Simulation summary

At the GGA-PBEsol level, Zn$_{5}$Ta in P$\bar{6}$2m shows an elastic modulus C$_{33}$ of 216.7 GPa, an elastic modulus C$_{44}$ of 84.81 GPa, a direction-averaged Drude plasma frequency of 3.880 eV, a bare in-plane plasma frequency ω$_{p}$,ab of 4.342 eV, an ω$_{p}$ ∥ c of 2.730 eV and a direction-averaged ρλ of 12.98 10⁻¹⁶ Ω m².
According to GGA-PBEsol, Mo$_{2}$SiGe in Amm2 (remark: without LO-TO splitting) has a top zone-centre optical mode of 412 1/cm.